Relaxed structures from a DFT study of the reaction Ga(C2H5)2* → GaC2H5* + H* + C2H4(g) (β-hydride elimination; the group's β H atom goes to a surface In atom that is bonded to its site) at two bonded surface atoms (In-H and P-Ga(C2H5)2) on otherwise clean InP(110)

They can include metastable forms and reference structures, such as a clean host or a free molecule. Learned potentials proposed many of the starting structures, and made any amorphous part.

A slab (C4GaH23In30P30), relaxed in r2SCAN+rVV10 with the first 24 atoms held:
88
Lattice="12.4857 0 0 0 11.7716 0 0 0 27.5" pbc="T T F"
H 0 1.01 6
H 4.162 1.01 6
H 8.324 1.01 6
H 0 6.896 6
H 4.162 6.896 6
H 8.324 6.896 6
H 2.081 3.589 6.261
H 6.243 3.589 6.261
H 10.405 3.589 6.261
H 2.081 9.475 6.261
H 6.243 9.475 6.261
H 10.405 9.475 6.261
In 0 0 7.429
In 4.162 0 7.429
In 8.324 0 7.429
P 2.081 4.414 7.429
P 6.243 4.414 7.429
P 10.405 4.414 7.429
In 0 5.886 7.429
In 4.162 5.886 7.429
In 8.324 5.886 7.429
P 2.081 10.3 7.429
P 6.243 10.3 7.429
P 10.405 10.3 7.429
P -0.001 1.386 9.538
P 4.162 1.386 9.533
P 8.323 1.394 9.529
In 2.081 2.857 9.464
In 6.241 2.865 9.477
In 10.405 2.865 9.479
P 0 7.285 9.527
P 4.162 7.266 9.543
P 8.323 7.275 9.534
In 6.238 8.746 9.477
In 2.091 8.751 9.483
In 10.4 8.754 9.478
P 2.082 4.329 11.555
P 6.243 4.302 11.586
P 10.401 4.306 11.595
In 4.179 5.798 11.618
In 8.316 5.79 11.585
In 12.475 5.794 11.568
P 2.083 10.179 11.608
P 6.251 10.186 11.59
P 10.397 10.196 11.589
In 0.003 11.663 11.585
In 4.168 11.659 11.573
In 8.318 11.685 11.58
In 2.114 2.834 13.622
P 0.003 7.306 13.639
P 0.007 1.392 13.67
P 4.183 1.376 13.655
P 8.297 1.409 13.66
In 10.395 2.849 13.729
P 4.177 7.225 13.706
P 8.308 7.267 13.675
In 6.213 8.747 13.741
In 10.381 8.749 13.728
In 6.216 2.924 13.764
In 2.137 8.736 13.765
In 8.285 5.377 15.344
In 12.345 5.447 15.298
In 8.316 11.28 15.305
In 12.48 11.25 15.319
In 4.17 11.285 15.362
P 2.12 4.385 15.682
In 4.347 5.827 15.852
P 10.39 10.021 15.949
P 6.237 4.13 15.991
P 10.371 4.123 15.979
P 2.081 10.03 15.978
P 6.252 10.027 15.972
H 4.322 1.83 16.783
H 11.688 1.43 17.011
Ga 2.015 2.782 17.341
H 4.123 6.801 17.268
C 3.662 1.733 17.653
H 3.373 0.682 17.781
H 0.243 0.372 18.014
C 12.111 1.277 18.013
H 12.261 3.395 18.419
C 0.416 2.512 18.452
H 11.258 1.073 18.666
H 4.707 3.271 18.794
C 4.391 2.232 18.907
H 5.291 1.645 19.102
H 0.757 2.387 19.485
H 3.757 2.164 19.794

A slab (C2GaH19In30P30), relaxed in r2SCAN+rVV10 with the first 24 atoms held:
82
Lattice="12.4857 0 0 0 11.7716 0 0 0 27.5" pbc="T T F"
H 0 1.01 6
H 4.162 1.01 6
H 8.324 1.01 6
H 0 6.896 6
H 4.162 6.896 6
H 8.324 6.896 6
H 2.081 3.589 6.261
H 6.243 3.589 6.261
H 10.405 3.589 6.261
H 2.081 9.475 6.261
H 6.243 9.475 6.261
H 10.405 9.475 6.261
In 0 0 7.429
In 4.162 0 7.429
In 8.324 0 7.429
P 2.081 4.414 7.429
P 6.243 4.414 7.429
P 10.405 4.414 7.429
In 0 5.886 7.429
In 4.162 5.886 7.429
In 8.324 5.886 7.429
P 2.081 10.3 7.429
P 6.243 10.3 7.429
P 10.405 10.3 7.429
P 0 1.375 9.547
P 4.178 1.39 9.532
P 8.31 1.387 9.534
In 2.085 2.848 9.46
In 10.401 2.845 9.454
In 6.244 2.876 9.478
P 0.002 7.289 9.514
P 8.314 7.274 9.546
In 2.096 8.744 9.472
In 10.397 8.745 9.472
In 6.234 8.758 9.492
P 4.168 7.26 9.556
P 2.082 4.33 11.532
P 10.408 4.336 11.521
P 6.241 4.305 11.598
In 0.007 5.803 11.563
In 4.173 5.798 11.644
In 8.31 5.791 11.607
P 2.124 10.204 11.573
P 10.361 10.198 11.577
In -0.001 11.621 11.578
In 4.192 11.688 11.588
In 8.292 11.687 11.594
P 6.242 10.145 11.651
P 0.027 7.417 13.5
In 2.04 2.907 13.637
In 10.447 2.872 13.598
P 0.005 1.353 13.679
P 4.131 1.429 13.667
P 8.324 1.444 13.664
In 2.172 8.76 13.709
In 10.377 8.757 13.715
In 6.208 2.905 13.758
P 4.14 7.125 13.804
P 8.341 7.178 13.767
In 6.206 8.645 13.804
In 0.004 11.183 15.316
In 4.165 11.288 15.303
In 8.317 11.286 15.278
In 8.235 5.281 15.478
In 0.055 6.167 15.648
P 10.655 4.372 15.683
P 1.853 4.302 15.757
In 4.228 5.668 15.981
P 2.113 10.011 15.96
P 10.37 10.012 15.952
P 6.246 10.051 15.958
P 6.188 4.008 16.059
Ga 0.008 3.08 16.531
H 0.007 7.037 17.138
H 3.962 6.654 17.375
H 11.466 1 17.565
H 0.754 0.946 17.697
C 12.358 1.587 17.805
C 12.268 2.14 19.231
H 11.395 2.783 19.357
H 0.668 2.724 19.491
H 12.186 1.328 19.956
